r2SCAN+rVV10 predicts that the reaction Si-H* + ZrCl4 → Si-Cl* + ZrHCl3 (ligand's swap with surface hydrogen) on hydrogen-passivated Si(100)-2×1 surface with one H bonded to each dimer Si atom (1.18 nm² surface cell) (remark: its k-points omit Γ, so the gap may be too wide) has an E<sub>HOMO</sub> (slab, vs. vacuum, before reaction) of -5.25 eV, an energy of the slab's lowest unoccupied state relative to the vacuum level before reaction of -3.56 eV and a highest occupied orbital energy E<sub>HOMO</sub> of the reacted slab (vacuum level at zero, any gaseous product desorbed) of -5.46 eV.
r2SCAN+rVV10 gives the etch step (*O)2SiF2 + HF(g) + HF(g) → (*O)SiF3 + *OH + HF(g) (HF breaking the Si-O back bond, with a second HF as the proton's relay; once the site has reacted with 1 HF) on SiO<sub>2</sub>(101) (α-cristobalite, 4.9 F/nm²) (1.63 nm² supercell) a highest occupied orbital energy ε<sub>HOMO</sub> of the slab relative to E<sub>vac</sub> (post-step, any volatile product removed) of -9.11 eV, a lowest unoccupied energy level of the slab relative to vacuum after the reaction step and removal of any gaseous product of -2.25 eV and a post-reaction outward dipole of the simulation cell minus that of the pre-reaction surface (any gas-phase product excluded) of 0.03 e Å.